DFT results

Experiment gives NbC (Fm-3m) a zone-centre TO phonon of 17 THz (zone-centre optical mode, TO and LO not distinguished). When B1 niobium carbide is calculated with DFT (PBE) (remark: without LO-TO splitting), the highest-frequency Γ mode without LO–TO splitting is 517 1/cm. When orthorhombic zinc silicon nitride (-0.5% biaxial strain in the (001) plane) is calculated with DFT (r2SCAN), the maximum first-shell bond length around silicon is 1.746 Å and the strain perpendicular to the (001) plane is 0.223 %.